DFT results

A15 V$_{3}$Si (Pm$\bar{3}$n, #223), -0.5% (111) biaxial strain / PET-MAD-S 1.6 (machine-learned potential) / lowest zone-center optical phonon frequency (negative if imaginary) 173.9 1/cm